Calculated properties

crystal & symmetry & theory & result \\
\hline
YMo₂Fe₅Co₅ & P1̄ & r2SCAN & product of resistivity and electron mean free path along the least favourable axis 20.4 ×10⁻¹⁶ Ω m²; current spin polarisation P 42 % \\
Au₂GaAl & P2₁/c & r2SCAN & product of resistivity and electron mean free path along the least favourable axis 19.9 ×10⁻¹⁶ Ω m² \\
CaAgBi₂ & P4/nmm & r2SCAN+rVV10 & product of resistivity and electron mean free path along the least favourable axis 21.8 ×10⁻¹⁶ Ω m² \\
La₂Ag₃ZnGa₄ & P4̄m2 & r2SCAN & product of resistivity and electron mean free path along the least favourable axis 19.9 ×10⁻¹⁶ Ω m² \\
La₂VIr₃P₄ & P4̄m2 & r2SCAN & product of resistivity and electron mean free path along the least favourable axis 71.9 ×10⁻¹⁶ Ω m² \\
In4Sn & C2/m & r2SCAN & product of resistivity and electron mean free path along the least favourable axis 9.26 ×10⁻¹⁶ Ω m² \\
Ge₃SbTe₆ & P2₁/m & r2SCAN+rVV10 & product of resistivity and electron mean free path along the least favourable axis 155 ×10⁻¹⁶ Ω m² \\
Y2Al2Sn & Cmmm & r2SCAN & product of resistivity and electron mean free path along the least favourable axis 32.7 ×10⁻¹⁶ Ω m² \\